{"formula": "anatase titanium(IV) oxide", "case": "-3% (001) biaxial strain", "xc": "GGA-PBE", "energy difference ΔE with respect to the unstrained lattice [meV/atom]": 16.83, "average in-plane stress (tensile positive) [GPa]": -7.570}
{"formula": "GeSi2O6", "sg": "C2, #5", "case": "+2% (001) biaxial strain", "xc": "GGA-PBE", "energy difference ΔE with respect to the unstrained lattice [meV/atom]": 2.081, "average in-plane stress (tensile positive) [GPa]": 1.441}
{"formula": "Pd5CoFe2", "sg": "P4/mmm, #123", "case": "+1.5% (100) biaxial strain", "xc": "PET-OMat-S (machine-learned potential)", "energy difference ΔE with respect to the unstrained lattice [meV/atom]": 5.744, "average in-plane stress (tensile positive) [GPa]": 4.248}
{"formula": "Ge2BiSbS5", "sg": "Cm", "case": "-1% uniaxial strain along [001]", "xc": "r²SCAN", "energy difference ΔE with respect to the unstrained lattice [meV/atom]": 0.503, "uniaxial stress (tension positive) [GPa]": -0.574}
{"formula": "In4P2AsSb", "sg": "P-4m2, #115", "case": "+1.5% biaxial strain in (001), no Poisson relaxation", "xc": "GFN1-xTB (tight binding)", "energy difference ΔE with respect to the unstrained lattice [meV/atom]": 4.867, "average in-plane stress (tensile positive) [GPa]": 1.751}
{"formula": "zirconium(IV) silicate", "sg": "I41/amd, #141", "case": "+0.5% (100) biaxial strain", "xc": "PET-OMAD-S (machine-learned potential)", "energy difference ΔE with respect to the unstrained lattice [meV/atom]": 0.863, "average in-plane stress (tensile positive) [GPa]": 2.498}
{"formula": "β-carborundum", "case": "+1.5% (110) biaxial strain", "xc": "PBE+D3(BJ)", "energy difference ΔE with respect to the unstrained lattice [meV/atom]": 8.053, "average in-plane stress (tensile positive) [GPa]": 8.176}
{"formula": "HfZrO4", "sg": "P-4m2, #115", "case": "+2% biaxial strain in (001), no Poisson relaxation", "xc": "GGA-PBEsol", "energy difference ΔE with respect to the unstrained lattice [meV/atom]": 15.54, "average in-plane stress (tensile positive) [GPa]": 11.40}
{"formula": "CdZnTe2", "sg": "P-4m2, #115", "case": "+3.6% biaxial strain in (001), no Poisson relaxation", "xc": "PBEsol+D3(BJ)+U", "energy difference ΔE with respect to the unstrained lattice [meV/atom]": 23.50, "average in-plane stress (tensile positive) [GPa]": 3.273}
{"formula": "Ni5Co3Si8", "sg": "Pm, #6", "case": "ε_[001] = -2%, uniaxial", "xc": "SevenNet-l3i5 (machine-learned potential)", "energy difference ΔE with respect to the unstrained lattice [meV/atom]": 0.992, "uniaxial stress (tension positive) [GPa]": -1.204}
{"formula": "cubic strontium titanium trioxide", "sg": "Pm-3m, #221", "case": "ε_[111] = +0.5%, uniaxial", "xc": "SCAN", "remark": "doubtful: it includes the strain energy of another functional's geometry", "energy difference ΔE with respect to the unstrained lattice [meV/atom]": -1.349}
{"formula": "Sr3Ge2As4", "sg": "P21/c", "case": "-2% biaxial strain in the (001) plane", "xc": "GGA-PBEsol", "energy difference ΔE with respect to the unstrained lattice [meV/atom]": 5.377, "average in-plane stress (tensile positive) [GPa]": -1.603}
{"formula": "Al4PbBaTe8", "sg": "P422, #89", "case": "+3% biaxial strain in (001), no Poisson relaxation", "xc": "GGA-PBE", "energy difference ΔE with respect to the unstrained lattice [meV/atom]": 8.839, "average in-plane stress (tensile positive) [GPa]": 1.291}
{"formula": "Zn6CN2Te", "sg": "Pmn21", "case": "+3.6% biaxial strain in the (100) plane, other dimensions held", "xc": "PET-MAD-S 1.6 (machine-learned potential)", "energy difference ΔE with respect to the unstrained lattice [meV/atom]": 12.32, "average in-plane stress (tensile positive) [GPa]": 2.912}
{"formula": "Ba2ZrTiO6", "sg": "Amm2", "case": "+2% biaxial strain in the (100) plane", "xc": "rigid-ion Morse (force field)", "remark": "doubtful", "energy difference ΔE with respect to the unstrained lattice [meV/atom]": 10.65, "average in-plane stress (tensile positive) [GPa]": 5.884}
{"formula": "Sn2CO2", "case": "sheet, +3% biaxial strain in its plane", "xc": "GGA-PBEsol", "remark": "doubtful", "energy difference ΔE with respect to the unstrained lattice [meV/atom]": 13.66}
{"formula": "layered perovskite Sr2RuO4", "sg": "I4/mmm", "case": "+2% uniaxial strain along [100]", "xc": "PET-OMat-S (machine-learned potential)", "energy difference ΔE with respect to the unstrained lattice [meV/atom]": 2.664, "uniaxial stress (tension positive) [GPa]": 3.105}
{"formula": "α-quartz GeO2", "sg": "P3121", "case": "+0.75% uniaxial strain along [11-20]", "xc": "rigid-ion Morse (force field)", "energy difference ΔE with respect to the unstrained lattice [meV/atom]": 0.124, "uniaxial stress (tension positive) [GPa]": 0.298}
{"formula": "Sn3GeO8", "sg": "Cmmm, #65", "case": "ε_[001] = -2%, uniaxial", "xc": "rigid-ion Morse (force field)", "energy difference ΔE with respect to the unstrained lattice [meV/atom]": 5.453, "uniaxial stress (tension positive) [GPa]": -7.903}
{"formula": "SnCuO2", "case": "sheet, +1.5% uniaxial strain in its plane, at right angles to a shortest lattice vector", "xc": "SevenNet-l3i5 (machine-learned potential)", "energy difference ΔE with respect to the unstrained lattice [meV/atom]": 1.170, "σ2D (uniaxial, tensile positive) [N/m]": 0.673}
{"formula": "Ti2PbBaO6", "sg": "I4mm, #107", "case": "+1.6% (001) biaxial strain", "xc": "GGA-PBEsol", "energy difference ΔE with respect to the unstrained lattice [meV/atom]": 4.630, "average in-plane stress (tensile positive) [GPa]": 3.887}
{"formula": "theta-aluminum(III) oxide", "sg": "C2/m, #12", "case": "+4.5% [010] uniaxial strain, lateral dimensions fixed", "xc": "PET-OMAD-S+D3(BJ) (machine-learned potential)", "energy difference ΔE with respect to the unstrained lattice [meV/atom]": 21.76, "uniaxial stress (tension positive) [GPa]": 15.73}
{"formula": "AlIn4P2Sb3", "sg": "Imm2, #44", "case": "+0.5% (001) biaxial strain", "xc": "r²SCAN", "energy difference ΔE with respect to the unstrained lattice [meV/atom]": 0.365, "average in-plane stress (tensile positive) [GPa]": 0.390}
{"formula": "Zn3Mg2O5", "sg": "Cm, #8", "case": "-1% (001) biaxial strain", "xc": "GGA-PBE", "energy difference ΔE with respect to the unstrained lattice [meV/atom]": 1.195, "average in-plane stress (tensile positive) [GPa]": -1.454}